Computed values

## orthorhombic intermetallic PtPd2Cu (Cmmm)
PET-OMat-S (machine-learned potential) results
isotropic shear modulus μ (Hill approximation): 60.28 GPa
isotropic Young's modulus in the Voigt–Reuss–Hill (VRH) scheme: 163.1 GPa
ν (Hill average): 0.352
longitudinal acoustic velocity (polycrystalline average): 4.438 km s⁻¹
transverse elastic wave velocity in the polycrystal: 2.119 km s⁻¹
elastic-constant Debye temperature TD: 290.4 K

## cubic intermetallic ZrRhNiIn (F-43m)
MACE-MPA-0 (machine-learned potential) results
isotropic shear modulus μ (Hill approximation): 30.22 GPa
isotropic Young's modulus in the Voigt–Reuss–Hill (VRH) scheme: 84.40 GPa
C11: 146.1 GPa
C12: 130.6 GPa
C44: 67.86 GPa
ν (Hill average): 0.396

## trigonal CaIO6Tl (P312)
PBEsol+D3 results
isotropic shear modulus μ (Hill approximation): 36.03 GPa
isotropic Young's modulus in the Voigt–Reuss–Hill (VRH) scheme: 94.78 GPa
C11: 180.8 GPa
C12: 107.6 GPa
C13: 50.31 GPa

## monoclinic Al2AsIn3N2P2 (Cm)
PET-OMAD-S (machine-learned potential) results
isotropic shear modulus μ (Hill approximation): 40.63 GPa
isotropic Young's modulus in the Voigt–Reuss–Hill (VRH) scheme: 106.1 GPa
maximum phonon frequency at Γ (simulation cell): 681.5 cm⁻¹
energy relative to the composition-weighted average of In3Al2N3P2 and In3Al2As3P2 in their Cm forms: 58.23 meV/atom
ν (Hill average): 0.305
empirically predicted hardness HV: 6.136 GPa

## orthorhombic CHf2N3Zr2 (Pmm2)
PET-OMat-S (machine-learned potential) results
isotropic shear modulus μ (Hill approximation): 146.8 GPa
isotropic Young's modulus in the Voigt–Reuss–Hill (VRH) scheme: 365.4 GPa
ν (Hill average): 0.245
longitudinal acoustic velocity (polycrystalline average): 6.540 km s⁻¹
transverse elastic wave velocity in the polycrystal: 3.801 km s⁻¹
elastic-constant Debye temperature TD: 546.5 K

## tetragonal intermetallic Ca8Pd3Au (P422)
MACE-MPA-0 (machine-learned potential) results
isotropic shear modulus μ (Hill approximation): 16.24 GPa
isotropic Young's modulus in the Voigt–Reuss–Hill (VRH) scheme: 41.89 GPa
C11: 62.52 GPa
C12: 23.43 GPa
C13: 20.83 GPa
C33: 46.59 GPa

## tetragonal Ti6Ga2C (titanium gallium carbide) (P4/mmm)
PET-MAD-S 1.6 (machine-learned potential) results
isotropic shear modulus μ (Hill approximation): 52.81 GPa
isotropic Young's modulus in the Voigt–Reuss–Hill (VRH) scheme: 138.6 GPa
C11: 220.4 GPa
C12: 95.92 GPa
C13: 89.44 GPa
C33: 142.9 GPa

## orthorhombic CdHgZn3S5 (cadmium mercury zinc sulfide) (Imm2)
Stillinger-Weber (force field) results
isotropic shear modulus μ (Hill approximation): 26.35 GPa
isotropic Young's modulus in the Voigt–Reuss–Hill (VRH) scheme: 70.87 GPa
ν (Hill average): 0.345
longitudinal acoustic velocity (polycrystalline average): 4.664 km s⁻¹
transverse elastic wave velocity in the polycrystal: 2.270 km s⁻¹
elastic-constant Debye temperature TD: 272.1 K

## tetragonal CaNi2GaSi (calcium nickel gallium silicide) (I4mm)
PET-OMat-S (machine-learned potential) results
isotropic shear modulus μ (Hill approximation): 30.51 GPa
isotropic Young's modulus in the Voigt–Reuss–Hill (VRH) scheme: 81.91 GPa
C11: 134.8 GPa
C12: 36.27 GPa
C13: 81.10 GPa
C33: 124.5 GPa

## rhombohedral AlIn6P6Sb (R3m)
DFT (r2SCAN) results
isotropic shear modulus μ (Hill approximation): 32.06 GPa
isotropic Young's modulus in the Voigt–Reuss–Hill (VRH) scheme: 82.61 GPa
C11: 113.5 GPa
C12: 44.29 GPa
C13: 35.91 GPa
C33: 126.4 GPa

## rhombohedral Ag2CaSnCl6 (silver calcium tin chloride) (R3)
DFT-PBEsol results
isotropic shear modulus μ (Hill approximation): 6.23 GPa
isotropic Young's modulus in the Voigt–Reuss–Hill (VRH) scheme: 17.72 GPa
C11: 47.07 GPa
C12: 34.87 GPa
C13: 35.02 GPa

## orthorhombic BeSSeTe2Zn3 (Pmm2)
PET-MAD-S 1.6+D3(BJ) (machine-learned potential) results
isotropic shear modulus μ (Hill approximation): 32.15 GPa
isotropic Young's modulus in the Voigt–Reuss–Hill (VRH) scheme: 82.09 GPa
maximum phonon frequency at Γ (simulation cell): 479.2 cm⁻¹
energy relative to the composition-weighted average of BeZn3SeTe3 and BeZn3SeS3 in their Pmm2 forms: 35.61 meV/atom
ν (Hill average): 0.277
longitudinal acoustic velocity (polycrystalline average): 4.475 km s⁻¹

## orthorhombic Hg3Zn2Te5 (mercury zinc telluride) (Imm2)
Stillinger-Weber (force field) results
isotropic shear modulus μ (Hill approximation): 16.25 GPa
isotropic Young's modulus in the Voigt–Reuss–Hill (VRH) scheme: 43.62 GPa
ν (Hill average): 0.342
longitudinal acoustic velocity (polycrystalline average): 3.060 km s⁻¹
transverse elastic wave velocity in the polycrystal: 1.499 km s⁻¹
elastic-constant Debye temperature TD: 158.7 K

## rhombohedral BiMg2O6Sb (R-3)
SevenNet-0 (machine-learned potential) results
isotropic shear modulus μ (Hill approximation): 68.54 GPa
isotropic Young's modulus in the Voigt–Reuss–Hill (VRH) scheme: 176.0 GPa
C11: 236.4 GPa
C12: 97.22 GPa
C13: 83.50 GPa
C33: 222.3 GPa

## LuBrI2 (P21/m)
DFT-PBEsol results
isotropic shear modulus μ (Hill approximation): 6.46 GPa
isotropic Young's modulus in the Voigt–Reuss–Hill (VRH) scheme: 15.73 GPa
ν (Hill average): 0.217
longitudinal acoustic velocity (polycrystalline average): 1.765 km s⁻¹
transverse elastic wave velocity in the polycrystal: 1.061 km s⁻¹

## tetragonal CuHg2GaTe4 (copper mercury gallium telluride) (I-4)
DFT-PBEsol results
isotropic shear modulus μ (Hill approximation): 19.03 GPa
isotropic Young's modulus in the Voigt–Reuss–Hill (VRH) scheme: 50.49 GPa
C11: 64.61 GPa
C12: 40.77 GPa
C13: 40.71 GPa
C33: 62.47 GPa

## hexagonal intermetallic CdCu6In (P-6m2)
PET-OMAD-S (machine-learned potential) results
isotropic shear modulus μ (Hill approximation): 39.77 GPa
isotropic Young's modulus in the Voigt–Reuss–Hill (VRH) scheme: 107.9 GPa
C11: 168.5 GPa
C12: 104.8 GPa
C13: 91.04 GPa
C33: 223.0 GPa

## tetragonal intermetallic MoIr2Al (P4/mmm)
MACE-MPA-0 (machine-learned potential) results
isotropic shear modulus μ (Hill approximation): 154.2 GPa
isotropic Young's modulus in the Voigt–Reuss–Hill (VRH) scheme: 395.9 GPa
C11: 586.8 GPa
C12: 159.7 GPa
C13: 226.9 GPa
C33: 381.1 GPa

## orthorhombic CsNa2O6RbTi2 (Amm2)
DFT-PBEsol results
isotropic shear modulus μ (Hill approximation): 22.49 GPa
isotropic Young's modulus in the Voigt–Reuss–Hill (VRH) scheme: 60.31 GPa
maximum phonon frequency at Γ (simulation cell): 798.1 cm⁻¹
ν (Hill average): 0.341
longitudinal acoustic velocity (polycrystalline average): 4.733 km s⁻¹
transverse elastic wave velocity in the polycrystal: 2.326 km s⁻¹

## rhombohedral MgLa2HfO6 (magnesium lanthanum hafnium oxide) (R3)
MACE-MPA-0 (machine-learned potential) results
isotropic shear modulus μ (Hill approximation): 63.93 GPa
isotropic Young's modulus in the Voigt–Reuss–Hill (VRH) scheme: 159.2 GPa
C11: 245.6 GPa
C12: 110.9 GPa
C13: 52.14 GPa
C33: 112.2 GPa

## chalcopyrite CuGaSe2, under 2 GPa pressure
DFT-PBEsol results
isotropic shear modulus μ (Hill approximation): 30.68 GPa
isotropic Young's modulus in the Voigt–Reuss–Hill (VRH) scheme: 81.62 GPa
C11: 105.5 GPa
C12: 67.66 GPa
C13: 67.46 GPa

## tetragonal HgZnSe2 (mercury zinc selenide) (I-42d)
Stillinger-Weber (force field) results
isotropic shear modulus μ (Hill approximation): 22.60 GPa
isotropic Young's modulus in the Voigt–Reuss–Hill (VRH) scheme: 60.07 GPa
C11: 81.22 GPa
C12: 43.32 GPa
C13: 48.24 GPa
C33: 84.99 GPa

## hexagonal Fe6Ge2Si (P-62m)
MACE-MPA-0 (machine-learned potential) results
isotropic shear modulus μ (Hill approximation): 48.83 GPa
isotropic Young's modulus in the Voigt–Reuss–Hill (VRH) scheme: 133.0 GPa
C11: 232.7 GPa
C12: 129.8 GPa
C13: 143.0 GPa
C33: 171.1 GPa

## marcasite-type FeSe2 (Pnnm), under 2 GPa pressure
DFT (r2SCAN) results
isotropic shear modulus μ (Hill approximation): 105.7 GPa
isotropic Young's modulus in the Voigt–Reuss–Hill (VRH) scheme: 251.7 GPa
ν (Hill average): 0.190
longitudinal acoustic velocity (polycrystalline average): 6.150 km s⁻¹
transverse elastic wave velocity in the polycrystal: 3.803 km s⁻¹

## cubic Rb2AuI (rubidium gold iodide) (Fm-3m)
SevenNet-l3i5 (machine-learned potential) results
isotropic shear modulus μ (Hill approximation): 4.04 GPa
isotropic Young's modulus in the Voigt–Reuss–Hill (VRH) scheme: 11.07 GPa
C11: 25.38 GPa
C12: 8.77 GPa
C44: 2.38 GPa
ν (Hill average): 0.371

## Sc2GeMoO8 (I-4)
PET-MAD-S 1.6 (machine-learned potential) results
isotropic shear modulus μ (Hill approximation): 43.34 GPa
isotropic Young's modulus in the Voigt–Reuss–Hill (VRH) scheme: 119.9 GPa
C11: 316.1 GPa
C12: 146.1 GPa
C13: 94.09 GPa
C33: 254.8 GPa

## Sn5SeTe4 (R-3m)
DFT-PBEsol results
isotropic shear modulus μ (Hill approximation): 29.83 GPa
isotropic Young's modulus in the Voigt–Reuss–Hill (VRH) scheme: 74.27 GPa
C11: 87.01 GPa
C12: 21.84 GPa
C13: 37.45 GPa
C33: 69.43 GPa

## rhombohedral Sc2YAl2N5 (scandium yttrium aluminum nitride) (R3m)
SevenNet-0+D3(BJ) (machine-learned potential) results
isotropic shear modulus μ (Hill approximation): 93.64 GPa
isotropic Young's modulus in the Voigt–Reuss–Hill (VRH) scheme: 248.7 GPa
C11: 349.8 GPa
C12: 203.1 GPa
C13: 152.9 GPa
C33: 457.1 GPa

## tetragonal AsO8VY2 (I-4m2)
SevenNet-l3i5 (machine-learned potential) results
isotropic shear modulus μ (Hill approximation): 47.94 GPa
isotropic Young's modulus in the Voigt–Reuss–Hill (VRH) scheme: 127.3 GPa
C11: 213.5 GPa
C12: 44.61 GPa
C13: 84.19 GPa
C33: 280.2 GPa

## trigonal intermetallic ScPd2CuGa2 (P-3m1)
PET-OMat-S (machine-learned potential) results
isotropic shear modulus μ (Hill approximation): 22.50 GPa
isotropic Young's modulus in the Voigt–Reuss–Hill (VRH) scheme: 63.27 GPa
C11: 197.9 GPa
C12: 115.4 GPa
C13: 76.30 GPa
C33: 125.4 GPa

## tetragonal MgAs2 (magnesium arsenide) (I4_122)
PET-MAD-S 1.6 (machine-learned potential) results
isotropic shear modulus μ (Hill approximation): 19.00 GPa
isotropic Young's modulus in the Voigt–Reuss–Hill (VRH) scheme: 48.83 GPa
C11: 49.42 GPa
C12: 34.83 GPa
C13: 24.62 GPa
C33: 74.73 GPa

## trigonal intermetallic NbTa4Mo (P3m1)
PET-OMat-S (machine-learned potential) results
isotropic shear modulus μ (Hill approximation): 31.97 GPa
isotropic Young's modulus in the Voigt–Reuss–Hill (VRH) scheme: 90.87 GPa
C11: 230.8 GPa
C12: 172.7 GPa
C13: 174.2 GPa
C33: 223.3 GPa